Relaxed structures from a DFT study of an As vacancy near the interface of HfO2 on In-terminated InAs(001)

They can include metastable forms and reference structures, such as a clean host or a free molecule. Learned potentials proposed many of the starting structures, and made any amorphous part.

A periodic cell (As39H2Hf42In48O95, charge +3), relaxed in r2SCAN:
226
Lattice="12.2171 0 0 0 12.2171 0 -0.5656 0.4822 28.2393" pbc="T T T"
O 0.831 0.726 0.055
In 11.985 2.773 0.219
In 5.894 3.32 0.18
In 8.617 6.922 0.405
In 9.284 11.905 0.432
In 2.892 0.211 0.612
In 2.752 6.55 0.771
As 10.642 8.009 1.649
As 1.184 4.653 1.697
As 7.312 5.004 1.746
As 10.331 1.64 1.848
As 7.347 10.801 1.782
As 4.571 1.717 1.921
As 4.527 8.07 1.873
As 1.339 10.76 1.981
In 2.878 3.28 3.221
In 8.839 3.388 3.21
In 11.904 6.254 3.196
In 11.996 0.159 3.317
In 8.955 9.284 3.279
In 5.949 0.102 3.414
In 5.903 6.476 3.475
In 2.927 9.339 3.507
As 1.309 1.766 4.773
As 7.385 1.813 4.817
As 4.337 4.825 4.826
As 10.405 4.798 4.819
As 1.267 7.74 4.808
As 10.455 10.828 4.866
As 4.416 10.905 5.004
As 7.393 8.054 5.056
In 9.248 0.537 6.084
In 12.038 3.308 6.322
In 2.796 0.268 6.351
In 5.822 3.28 6.393
In 2.848 6.32 6.396
In 8.884 6.314 6.371
In 12.057 9.328 6.38
In 5.996 9.72 6.805
As 4.356 1.694 7.905
As 10.585 1.744 7.931
As 1.334 4.775 7.926
As 7.384 4.78 7.897
As 10.533 7.738 7.878
As 4.402 7.854 7.894
As 1.409 10.807 7.88
In 5.911 11.984 8.989
In 8.922 3.209 9.393
In 5.841 6.271 9.449
In -0.155 12.267 9.385
In 2.844 3.21 9.466
In 12.018 6.24 9.52
In 2.857 9.238 9.525
In 9.303 8.909 9.835
As 7.331 1.498 10.571
As 1.266 1.656 10.899
As 4.443 10.802 10.908
As 4.287 4.813 10.998
As 10.376 4.756 10.968
As 7.35 7.715 11.087
As 1.29 7.792 11.085
As 10.672 10.746 11.052
In 5.966 3.158 12.203
In 8.824 12.245 12.185
In 11.909 3.161 12.411
In 2.839 12.324 12.365
In 5.926 9.38 12.633
In 8.881 6.192 12.671
In 2.78 6.299 12.694
In -0.008 9.332 12.86
As 4.485 1.641 13.669
As 10.181 1.651 13.697
As 1.23 4.551 14.03
As 7.724 10.752 13.965
As 7.279 4.575 14.065
As 10.55 7.614 14.176
As 4.294 7.935 14.177
As 1.514 11.067 14.247
In 6.006 12.332 15.136
In 11.76 0.426 15.345
In 3.1 3.147 15.262
In 8.517 2.683 15.519
In 11.508 5.506 15.532
In 5.6 6.059 15.487
In 9.505 9.274 15.924
In 3.235 9.709 15.974
O 11.092 10.762 16.039
O 10.045 4.111 16.127
O 3.904 4.905 16.051
O 5.136 10.801 16.224
O 6.689 1.686 16.433
O 2.737 1.683 16.614
O -0.137 2.005 16.768
H 8.07 9.364 16.864
O 9.447 1.66 17.178
O 1.57 9.25 17.315
O 10.851 8.357 17.54
O 5.624 6.322 17.627
O 8.43 6.556 17.643
O 11.777 5.355 17.684
Hf 10.705 3.214 17.839
O 4.136 9.038 17.82
Hf -0.233 10.144 17.762
Hf 1.458 1.695 18.028
Hf 3.863 5.297 18.073
Hf 5.684 10.36 18.189
Hf 5.837 1.818 18.279
O 4.693 3.364 18.286
O 0.776 11.941 18.276
O 2.276 3.915 18.543
Hf 10.226 6.7 18.518
O 7.528 11.394 18.533
O 4.908 12.286 18.489
O 10.11 10.874 18.606
O 2.288 6.538 18.695
Hf 9.079 0.485 18.81
Hf 7.071 6.806 18.994
O 6.909 8.881 19.014
O 9.743 4.6 19.146
Hf 2.584 8.669 19.101
O 0.108 3.082 19.199
O 7.56 2.035 19.256
Hf 0.768 5.158 19.445
O 10.027 2.128 19.64
O 2.592 1.289 19.682
O 0.46 9.612 19.684
Hf 8.633 9.958 19.743
O 2.892 10.599 19.747
O 9.022 7.771 19.868
O 4.361 5.119 20.043
O 11.759 6.87 19.963
O 7.234 5.079 20.077
Hf 3.471 3.223 20.229
O 4.337 7.909 20.186
O 5.331 10.457 20.243
Hf 8.461 3.503 20.326
O 5.051 1.904 20.412
Hf 1.223 11.499 20.429
Hf 4.235 12.131 20.456
O 11.726 12.522 20.567
O 8.999 11.851 20.748
O 2.14 4.907 20.991
Hf 11.535 2.371 21.108
O 1.84 7.856 21.117
O 10.222 9.533 21.244
Hf -0.061 8.409 21.277
O -0.296 4.542 21.385
Hf 3.463 6.507 21.423
O 6.877 7.305 21.48
Hf 5.613 8.905 21.5
O 7.671 9.769 21.704
O 1.225 2.525 21.83
O 2.648 12.167 21.836
O 5.799 12.358 21.899
O 9.722 3.23 21.994
O 6.977 3.291 22.025
O 8.88 5.852 22.048
Hf 8.874 7.954 22.021
Hf 10.566 11.511 22.091
O 0.404 10.458 22.176
O 3.726 2.916 22.273
Hf 6.902 5.31 22.333
O 4.996 5.604 22.521
Hf 5.511 1.975 22.591
O 11.188 1.164 22.716
O 10.858 7.444 22.656
Hf 10.565 5.099 22.811
O 4.225 8.056 22.78
Hf 1.418 4.466 22.889
Hf 2.319 1.46 23.218
O 5.58 10.113 23.228
Hf 7.146 11.416 23.152
O 2.734 5.876 23.327
O 9.03 12.26 23.418
O 0.09 5.641 23.836
Hf 9.819 1.961 23.966
O 8.604 8.065 23.985
O 10.839 10.624 24.049
O 4.078 1.066 24.105
O 6.695 1.077 24.086
O 11.095 3.516 24.133
O 1.892 3.163 24.335
O 1.029 0.438 24.373
O 6.859 5.362 24.353
Hf 4.533 6.149 24.438
Hf 0.726 10.598 24.37
Hf 4.259 9.259 24.547
O 9.832 5.746 24.688
O 0.388 8.596 24.704
O 2.742 10.587 24.715
Hf 10.594 7.84 24.811
O 8.384 3.044 24.896
O 7.753 10.543 24.957
O 5.758 7.827 25.07
O 3.192 7.654 25.265
O 10.619 0.963 25.524
O 4.149 4.554 25.462
Hf 9.601 11.213 25.643
Hf 11.593 4.822 25.714
Hf 7.473 8.598 25.712
Hf 6.994 1.843 25.946
Hf 8.257 4.897 25.877
O 5.055 10.458 26.035
Hf 3.921 12.256 25.975
Hf 1.353 7.386 26.104
O 9.713 9.148 26.053
O 1.382 5.353 26.192
Hf 0.311 1.012 26.282
Hf 2.537 3.682 26.298
O 11.534 6.83 26.257
O 0.211 11.122 26.323
O 8.201 0.5 26.643
O 2.421 1.435 26.566
O 0.272 3.131 26.582
O 8.098 6.778 26.626
O 5.269 1.281 26.69
O 6.91 3.668 26.986
O 10.041 4.347 26.978
H 2.913 6.735 27.433
O 6.927 8.94 27.663
O 10.076 11.192 27.674
O 1.008 8.467 27.758
O 3.514 11.488 27.854
O 3.347 4.061 28.027
In -0.411 10.033 28.146
In 5.178 10.126 28.186

A periodic cell (As39H2Hf42In48O95, charge +2, net moment 1 μB), relaxed in r2SCAN:
226
Lattice="12.2171 0 0 0 12.2171 0 -0.5656 0.4822 28.2393" pbc="T T T"
O 0.827 0.745 0.038
In 12.007 2.766 0.214
In 5.884 3.237 0.153
In 8.625 6.894 0.391
In 9.309 11.921 0.425
In 2.87 0.168 0.64
In 2.759 6.526 0.756
As 10.67 7.97 1.607
As 1.201 4.632 1.698
As 7.356 4.902 1.663
As 7.36 10.792 1.742
As 10.364 1.629 1.853
As 4.565 1.685 1.92
As 4.531 8.04 1.867
As 1.337 10.726 1.981
In 2.889 3.249 3.222
In 8.855 3.344 3.213
In 11.912 6.229 3.188
In 9.002 9.305 3.186
In 12.028 0.144 3.317
In 5.884 6.314 3.326
In 5.991 0.095 3.375
In 2.886 9.296 3.477
As 1.357 1.714 4.8
As 7.405 1.774 4.838
As 10.447 4.732 4.812
As 4.336 4.784 4.836
As 1.273 7.693 4.821
As 7.531 7.791 4.827
As 10.467 10.802 4.839
As 4.43 10.897 4.972
In 9.263 0.485 6.1
In 5.715 9.03 6.205
In 12.056 3.246 6.322
In 2.796 0.188 6.398
In 5.872 3.289 6.379
In 2.775 6.226 6.395
In 8.98 6.243 6.394
In 12.023 9.265 6.355
As 10.571 1.719 7.946
As 4.309 1.76 7.89
As 7.385 4.796 7.912
As 10.465 7.801 7.908
As 1.33 10.801 7.877
As 1.243 4.777 7.97
As 4.332 7.727 7.967
In 8.971 3.288 9.353
In 12.021 12.269 9.433
In 2.783 3.269 9.489
In 5.882 6.265 9.526
In 11.967 6.345 9.537
In 2.825 9.305 9.462
In 8.942 9.269 9.497
In 5.628 0.379 9.651
As 7.494 1.711 10.84
As 1.26 1.659 10.919
As 4.283 4.815 11.032
As 10.401 4.795 10.985
As 10.622 10.671 10.985
As 4.401 10.755 11.002
As 1.321 7.835 11.077
As 7.394 7.776 11.065
In 8.937 12.205 12.238
In 11.914 3.184 12.414
In 5.982 3.314 12.358
In 2.802 12.354 12.415
In 8.915 6.269 12.64
In 2.777 6.325 12.687
In 5.981 9.339 12.681
In -0.026 9.351 12.817
As 4.497 1.66 13.682
As 10.201 1.681 13.735
As 1.24 4.57 14.036
As 7.748 10.765 14.007
As 7.342 4.689 14.157
As 10.574 7.64 14.189
As 4.277 7.956 14.195
As 1.494 11.067 14.271
In 6.014 12.346 15.131
In 11.782 0.436 15.343
In 3.101 3.16 15.26
In 8.519 2.708 15.525
In 11.522 5.524 15.531
In 5.594 6.105 15.506
In 9.477 9.328 15.87
In 3.232 9.732 15.971
O 11.081 10.782 16.05
O 10.066 4.126 16.136
O 3.911 4.919 16.06
O 5.144 10.811 16.225
O 6.693 1.703 16.438
O 2.74 1.696 16.619
O -0.133 2.012 16.781
H 8.117 9.325 16.927
O 9.444 1.677 17.187
O 1.57 9.255 17.316
O 5.618 6.344 17.648
O 10.863 8.365 17.551
O 11.787 5.369 17.691
O 8.432 6.548 17.653
Hf 10.712 3.221 17.84
O 4.135 9.051 17.82
Hf -0.242 10.138 17.756
Hf 1.461 1.698 18.03
Hf 3.865 5.304 18.076
Hf 5.686 10.367 18.185
Hf 5.842 1.827 18.278
O 4.696 3.372 18.293
O 0.785 11.945 18.282
O 2.279 3.923 18.548
Hf 10.233 6.713 18.51
O 7.534 11.398 18.531
O 4.913 12.295 18.489
O 10.118 10.889 18.618
O 2.29 6.546 18.7
Hf 9.083 0.494 18.811
Hf 7.076 6.81 19.003
O 6.905 8.885 19.023
Hf 2.584 8.677 19.096
O 0.113 3.088 19.206
O 9.75 4.603 19.154
O 7.561 2.038 19.262
Hf 0.769 5.164 19.446
O 10.031 2.13 19.647
O 2.599 1.295 19.684
O 0.464 9.617 19.684
Hf 8.637 9.962 19.735
O 2.896 10.603 19.747
O 9.026 7.779 19.866
O 4.364 5.125 20.049
O 11.759 6.874 19.968
O 7.234 5.077 20.079
Hf 3.474 3.23 20.231
O 4.337 7.915 20.184
O 5.333 10.464 20.241
Hf 8.468 3.507 20.326
O 5.054 1.91 20.415
Hf 1.225 11.503 20.419
Hf 4.237 12.137 20.454
O 11.727 12.525 20.567
O 8.994 11.853 20.755
O 2.142 4.914 20.993
Hf 11.541 2.376 21.107
O 1.842 7.862 21.12
O 10.225 9.538 21.243
Hf -0.057 8.415 21.276
O -0.29 4.546 21.386
Hf 3.464 6.514 21.421
O 6.88 7.306 21.473
Hf 5.616 8.909 21.491
O 7.674 9.769 21.698
O 1.232 2.529 21.827
O 2.652 12.17 21.833
O 5.805 12.36 21.892
O 9.728 3.234 21.995
O 6.98 3.293 22.028
O 8.882 5.854 22.043
Hf 8.878 7.957 22.015
Hf 10.571 11.514 22.087
O 0.407 10.462 22.172
O 3.732 2.922 22.274
Hf 6.903 5.313 22.329
O 4.998 5.612 22.52
Hf 5.514 1.977 22.586
O 11.196 1.165 22.713
O 10.858 7.446 22.652
Hf 10.568 5.104 22.806
O 4.228 8.066 22.774
Hf 1.421 4.471 22.887
Hf 7.156 11.416 23.136
Hf 2.325 1.461 23.216
O 5.587 10.118 23.221
O 2.736 5.882 23.327
O 9.038 12.263 23.421
O 0.092 5.649 23.832
Hf 9.834 1.962 23.965
O 8.606 8.065 23.978
O 10.845 10.625 24.045
O 4.085 1.067 24.103
O 6.698 1.071 24.077
O 11.107 3.52 24.125
O 1.898 3.165 24.327
O 6.863 5.36 24.348
O 1.03 0.438 24.36
Hf 4.534 6.15 24.436
Hf 0.733 10.601 24.366
Hf 4.267 9.265 24.541
O 9.835 5.745 24.681
O 0.39 8.597 24.694
O 2.749 10.59 24.713
Hf 10.596 7.84 24.806
O 8.389 3.04 24.881
O 7.757 10.543 24.947
O 5.763 7.828 25.061
O 3.199 7.661 25.26
O 10.627 0.965 25.523
O 4.149 4.553 25.453
Hf 9.606 11.214 25.636
Hf 11.596 4.825 25.709
Hf 7.477 8.598 25.707
Hf 7.003 1.836 25.929
Hf 8.259 4.889 25.869
O 9.713 9.148 26.045
O 5.064 10.458 26.033
Hf 3.928 12.262 25.982
Hf 1.358 7.387 26.093
O 1.384 5.357 26.183
Hf 0.321 1.012 26.281
Hf 2.533 3.68 26.292
O 11.535 6.834 26.252
O 0.224 11.12 26.319
O 8.21 0.499 26.635
O 2.425 1.431 26.552
O 0.282 3.138 26.562
O 8.106 6.773 26.606
O 5.274 1.298 26.694
O 6.915 3.654 26.96
O 10.045 4.341 26.969
H 2.92 6.728 27.416
O 1.021 8.461 27.747
O 6.926 8.915 27.659
O 10.084 11.19 27.663
O 3.52 11.484 27.849
O 3.348 4.058 28.013
In -0.405 10.023 28.139
In 5.169 10.099 28.182

A periodic cell (As39H2Hf42In48O95, charge -4, net moment 1 μB), relaxed in r2SCAN:
226
Lattice="12.2171 0 0 0 12.2171 0 -0.5656 0.4822 28.2393" pbc="T T T"
In 5.773 9.668 0.018
O 1.038 0.686 0.058
In 5.895 3.235 0.276
In 0.116 2.648 0.44
In 8.61 6.888 0.42
In 9.316 11.923 0.472
In 2.813 6.561 0.773
In 2.893 12.199 0.93
As 10.694 7.937 1.592
As 7.37 4.908 1.703
As 1.314 4.652 1.785
As 7.39 10.819 1.821
As 10.433 1.622 1.857
As 4.561 8.067 1.893
As 4.581 1.642 1.991
As 1.272 10.608 2.152
In 8.857 3.291 3.287
In 11.939 6.234 3.26
In 9.09 9.27 3.296
In 2.947 3.226 3.367
In 5.949 6.365 3.416
In 11.945 0.087 3.5
In 6.005 0.122 3.555
In 2.981 9.287 3.648
As 10.481 4.7 4.826
As 1.37 1.679 4.851
As 7.547 1.712 4.942
As 4.383 4.817 4.888
As 1.311 7.663 4.885
As 7.52 7.856 4.873
As 10.345 10.862 5
As 4.565 10.787 5.118
In 2.916 0.17 6.415
In 12.002 3.148 6.402
In 5.911 3.22 6.37
In 9.004 6.28 6.37
In 11.986 9.272 6.359
In 2.858 6.267 6.517
In 6.469 9.595 6.786
In 8.494 12.065 6.757
As 10.42 1.554 7.807
As 4.514 7.872 7.82
As 7.431 4.776 7.901
As 1.367 10.79 7.874
As 4.438 1.679 7.955
As 1.268 4.732 7.962
As 10.427 7.844 7.951
In 6.294 12.138 9.067
In 8.541 9.529 9.165
In 9.033 3.211 9.32
In 2.845 3.194 9.441
In 5.869 6.306 9.441
In 2.963 9.288 9.411
In 11.954 12.27 9.354
In 11.989 6.359 9.478
As 7.441 1.701 10.758
As 10.52 10.593 10.834
As 4.539 10.862 10.848
As 1.264 1.614 10.876
As 10.43 4.795 10.948
As 4.302 4.81 10.988
As 7.438 7.767 11.003
As 1.361 7.861 11.02
In 8.994 12.276 12.077
In 11.943 3.179 12.345
In 6.021 3.307 12.27
In 2.881 12.307 12.289
In 5.923 9.305 12.504
In 2.79 6.332 12.605
In 8.925 6.282 12.577
In -0.056 9.421 12.662
As 4.496 1.679 13.63
As 10.239 1.665 13.716
As 7.694 10.836 13.835
As 1.224 4.601 14.012
As 7.342 4.682 14.133
As 10.58 7.689 14.148
As 4.29 7.953 14.174
As 1.554 11.058 14.209
In 5.999 12.363 15.078
In 3.074 3.155 15.187
In 11.873 0.423 15.262
In 8.527 2.712 15.46
In 11.488 5.567 15.49
In 5.592 6.091 15.468
In 9.334 9.546 15.547
In 3.238 9.742 15.912
O 11.052 10.818 16.033
O 10.065 4.137 16.135
O 3.91 4.889 16.067
O 5.203 10.816 16.229
O 6.664 1.669 16.461
O 2.725 1.73 16.617
O -0.157 2.009 16.793
H 8.312 9.354 16.937
O 9.402 1.705 17.195
O 1.552 9.266 17.315
O 10.928 8.347 17.628
O 11.773 5.372 17.702
O 5.596 6.344 17.66
O 8.42 6.536 17.662
Hf -0.297 10.111 17.709
Hf 10.696 3.225 17.814
O 4.111 9.079 17.812
Hf 1.444 1.707 18.017
Hf 3.855 5.289 18.055
Hf 5.672 10.375 18.167
Hf 5.825 1.812 18.267
O 4.686 3.365 18.315
O 0.782 11.956 18.299
O 2.259 3.921 18.549
Hf 10.231 6.724 18.5
O 7.517 11.41 18.542
O 4.88 12.29 18.5
O 10.112 10.914 18.622
O 2.283 6.547 18.698
Hf 9.066 0.506 18.799
Hf 7.06 6.814 18.99
O 6.902 8.892 18.985
Hf 2.553 8.693 19.062
O 0.09 3.098 19.215
O 9.733 4.591 19.161
O 7.533 2.033 19.278
Hf 0.745 5.164 19.434
O 2.581 1.3 19.68
O 10.012 2.122 19.657
O 0.442 9.633 19.674
Hf 8.632 9.967 19.712
O 2.884 10.593 19.77
O 9.014 7.791 19.863
O 4.337 5.121 20.044
O 11.744 6.862 19.988
O 7.214 5.078 20.069
Hf 3.45 3.23 20.236
O 4.327 7.923 20.18
O 5.322 10.463 20.247
Hf 8.452 3.509 20.323
O 5.022 1.901 20.437
Hf 1.201 11.515 20.385
Hf 4.218 12.131 20.465
O 11.711 12.537 20.589
O 8.984 11.856 20.752
O 2.116 4.919 20.985
Hf 11.515 2.396 21.11
O 1.821 7.878 21.11
O 10.205 9.55 21.24
Hf -0.076 8.434 21.262
O -0.313 4.55 21.404
Hf 3.436 6.523 21.393
O 6.861 7.315 21.458
Hf 5.596 8.914 21.495
O 7.655 9.774 21.688
O 1.212 2.531 21.825
O 2.623 12.188 21.827
O 5.796 12.354 21.894
O 6.947 3.299 22.027
O 9.702 3.255 21.993
O 8.857 5.865 22.039
Hf 8.86 7.97 22.009
Hf 10.556 11.527 22.089
O 0.381 10.458 22.17
O 3.709 2.944 22.281
Hf 6.876 5.317 22.318
O 4.969 5.625 22.481
Hf 5.483 1.969 22.593
O 10.84 7.46 22.647
O 11.155 1.192 22.713
Hf 10.534 5.109 22.825
O 4.213 8.068 22.776
Hf 1.388 4.493 22.884
Hf 2.298 1.469 23.235
O 5.571 10.117 23.234
Hf 7.143 11.421 23.155
O 2.706 5.906 23.299
O 9.02 12.272 23.414
O 0.059 5.645 23.854
Hf 9.819 1.952 24.009
O 8.581 8.089 23.963
O 4.081 1.062 24.061
O 6.683 1.067 24.078
O 10.825 10.637 24.052
O 11.06 3.528 24.152
O 0.972 0.422 24.323
O 1.838 3.182 24.308
O 6.788 5.387 24.319
Hf 4.526 6.166 24.403
Hf 0.705 10.589 24.378
Hf 4.25 9.271 24.566
O 9.795 5.776 24.658
O 0.366 8.583 24.696
O 2.731 10.602 24.704
O 8.342 3.05 24.846
Hf 10.57 7.833 24.806
O 7.742 10.561 24.962
O 5.739 7.835 25.069
O 3.168 7.664 25.245
O 4.097 4.562 25.383
O 10.644 0.955 25.533
Hf 7.456 8.608 25.73
Hf 9.602 11.219 25.675
Hf 11.517 4.805 25.764
Hf 6.992 1.836 25.941
Hf 8.216 4.891 25.895
O 9.685 9.146 26.037
Hf 3.893 12.26 26.004
Hf 1.337 7.355 26.104
O 5.031 10.439 26.061
O 1.33 5.326 26.219
Hf 0.367 0.993 26.3
Hf 2.527 3.676 26.277
O 11.502 6.83 26.26
O 0.229 11.108 26.325
O 2.42 1.475 26.357
O 8.225 0.515 26.637
O 0.21 3.107 26.615
O 8.062 6.785 26.591
O 5.274 1.251 26.673
O 6.87 3.646 26.943
O 9.919 4.403 26.908
H 2.902 6.702 27.402
O 1.036 8.451 27.728
O 6.939 8.939 27.657
O 10.1 11.203 27.667
O 3.477 11.516 27.851
O 3.389 4.015 27.96
In -0.402 10.004 28.225

A periodic cell (As39H2Hf42In48O95, charge -3), relaxed in r2SCAN:
226
Lattice="12.2171 0 0 0 12.2171 0 -0.5656 0.4822 28.2393" pbc="T T T"
In 5.763 9.661 0.013
O 1.005 0.688 0.056
In 5.893 3.226 0.26
In 0.066 2.665 0.407
In 8.612 6.889 0.418
In 9.315 11.922 0.469
In 2.797 6.561 0.777
In 2.873 12.212 0.904
As 10.694 7.943 1.595
As 7.367 4.902 1.692
As 1.293 4.65 1.778
As 7.385 10.815 1.813
As 10.43 1.619 1.868
As 4.544 8.066 1.901
As 4.563 1.643 1.979
As 1.27 10.619 2.16
In 8.876 3.318 3.27
In 11.937 6.238 3.259
In 9.089 9.281 3.281
In 2.93 3.224 3.353
In 5.919 6.337 3.394
In 5.987 0.114 3.528
In 11.947 0.094 3.516
In 2.973 9.29 3.661
As 10.492 4.704 4.842
As 7.542 7.8 4.817
As 1.392 1.668 4.872
As 7.505 1.757 4.881
As 4.358 4.808 4.893
As 1.28 7.681 4.902
As 10.315 10.878 5.011
As 4.588 10.774 5.128
In 2.947 0.159 6.437
In 12.013 3.141 6.401
In 5.896 3.22 6.374
In 9.004 6.279 6.379
In 11.954 9.29 6.38
In 2.837 6.27 6.509
In 6.522 9.506 6.694
In 8.439 12.153 6.671
As 10.409 1.555 7.798
As 4.516 7.861 7.802
As 7.425 4.773 7.899
As 1.366 10.793 7.876
As 4.525 1.61 7.992
As 1.267 4.726 7.975
As 10.353 7.9 7.981
In 6.482 12.157 9.18
In 9.05 3.232 9.312
In 8.388 9.491 9.263
In 11.938 12.261 9.348
In 2.868 3.155 9.433
In 5.841 6.282 9.43
In 2.986 9.301 9.394
In 11.973 6.392 9.473
As 7.501 1.765 10.83
As 10.487 10.585 10.82
As 4.58 10.875 10.822
As 1.257 1.604 10.862
As 10.444 4.807 10.946
As 4.278 4.802 10.987
As 1.375 7.873 11.002
As 7.378 7.711 11.052
In 9.017 12.277 12.12
In 11.955 3.183 12.339
In 5.995 3.328 12.298
In 2.893 12.309 12.265
In 5.908 9.316 12.528
In 2.777 6.335 12.609
In 8.938 6.268 12.591
In -0.064 9.405 12.638
As 4.487 1.673 13.634
As 10.257 1.682 13.729
As 7.694 10.833 13.851
As 1.226 4.6 14.011
As 7.342 4.688 14.143
As 10.583 7.691 14.147
As 4.277 7.951 14.177
As 1.545 11.05 14.171
In 5.993 12.362 15.088
In 3.075 3.157 15.198
In 11.883 0.425 15.267
In 8.528 2.715 15.47
In 11.498 5.568 15.497
In 5.59 6.098 15.477
In 9.347 9.541 15.567
In 3.223 9.734 15.915
O 11.065 10.819 16.028
O 10.071 4.142 16.131
O 3.911 4.893 16.064
O 5.169 10.818 16.224
O 6.667 1.678 16.453
O 2.72 1.723 16.612
O -0.153 2.006 16.791
H 8.303 9.343 16.936
O 9.405 1.709 17.192
O 1.557 9.274 17.308
O 10.928 8.346 17.615
O 11.778 5.375 17.696
O 5.598 6.346 17.655
O 8.422 6.537 17.658
Hf -0.294 10.112 17.713
Hf 10.7 3.227 17.816
O 4.113 9.072 17.809
Hf 1.446 1.705 18.021
Hf 3.854 5.293 18.058
Hf 5.666 10.375 18.168
Hf 5.828 1.816 18.268
O 4.688 3.366 18.31
O 0.782 11.955 18.296
O 2.263 3.923 18.548
Hf 10.231 6.726 18.5
O 7.517 11.411 18.532
O 4.884 12.293 18.497
O 10.111 10.911 18.616
O 2.283 6.55 18.695
Hf 9.068 0.507 18.798
Hf 7.063 6.815 18.989
O 6.901 8.894 18.982
Hf 2.558 8.692 19.066
O 0.094 3.098 19.212
O 9.738 4.594 19.157
O 7.537 2.035 19.274
Hf 0.747 5.165 19.436
O 2.586 1.303 19.68
O 10.016 2.125 19.651
O 0.447 9.629 19.671
Hf 8.629 9.969 19.712
O 2.887 10.596 19.762
O 9.012 7.792 19.86
O 4.341 5.125 20.042
O 11.744 6.863 19.985
O 7.218 5.08 20.068
Hf 3.456 3.231 20.233
O 4.325 7.926 20.181
O 5.324 10.464 20.243
Hf 8.455 3.512 20.322
O 5.029 1.903 20.432
Hf 1.203 11.511 20.389
Hf 4.221 12.134 20.463
O 11.714 12.535 20.585
O 8.985 11.858 20.747
O 2.12 4.918 20.985
Hf 11.518 2.393 21.109
O 1.823 7.875 21.11
O 10.207 9.55 21.237
Hf -0.074 8.432 21.264
O -0.31 4.55 21.399
Hf 3.439 6.522 21.398
O 6.862 7.316 21.46
Hf 5.597 8.915 21.496
O 7.656 9.776 21.687
O 1.213 2.53 21.826
O 2.626 12.185 21.826
O 5.796 12.354 21.895
O 6.951 3.3 22.026
O 9.706 3.254 21.991
O 8.86 5.866 22.037
Hf 8.861 7.97 22.009
Hf 10.556 11.525 22.087
O 0.383 10.457 22.168
O 3.712 2.939 22.278
Hf 6.881 5.317 22.322
O 4.973 5.624 22.486
Hf 5.487 1.97 22.592
O 10.842 7.46 22.647
O 11.157 1.188 22.71
Hf 10.538 5.109 22.821
O 4.213 8.068 22.777
Hf 1.392 4.489 22.883
Hf 2.301 1.467 23.232
O 5.572 10.117 23.235
Hf 7.143 11.42 23.156
O 2.71 5.903 23.302
O 9.021 12.269 23.414
O 0.062 5.645 23.85
Hf 9.823 1.952 24.005
O 8.583 8.087 23.965
O 4.081 1.062 24.068
O 6.684 1.067 24.079
O 11.067 3.526 24.147
O 10.826 10.634 24.052
O 0.977 0.422 24.325
O 1.845 3.18 24.31
O 6.8 5.382 24.324
Hf 4.526 6.162 24.408
Hf 0.708 10.59 24.377
Hf 4.251 9.27 24.566
O 9.8 5.77 24.661
O 0.369 8.584 24.697
O 2.732 10.599 24.706
Hf 10.573 7.834 24.806
O 8.349 3.046 24.852
O 7.742 10.558 24.963
O 5.742 7.833 25.068
O 3.172 7.662 25.25
O 4.104 4.558 25.389
O 10.643 0.954 25.532
Hf 7.458 8.604 25.729
Hf 9.602 11.217 25.671
Hf 11.527 4.808 25.756
Hf 6.994 1.834 25.941
Hf 8.226 4.887 25.895
O 9.687 9.145 26.04
Hf 3.894 12.262 26.005
Hf 1.338 7.36 26.106
O 5.03 10.44 26.064
O 1.337 5.33 26.214
Hf 0.363 0.994 26.298
Hf 2.528 3.676 26.278
O 11.505 6.83 26.259
O 0.23 11.108 26.328
O 2.419 1.472 26.377
O 8.225 0.512 26.64
O 0.22 3.111 26.609
O 8.07 6.782 26.595
O 5.274 1.255 26.68
O 6.877 3.643 26.946
O 9.938 4.392 26.918
H 2.897 6.706 27.411
O 1.03 8.456 27.734
O 6.932 8.931 27.659
O 10.1 11.201 27.67
O 3.474 11.512 27.854
O 3.385 4.023 27.965
In -0.4 10.012 28.223
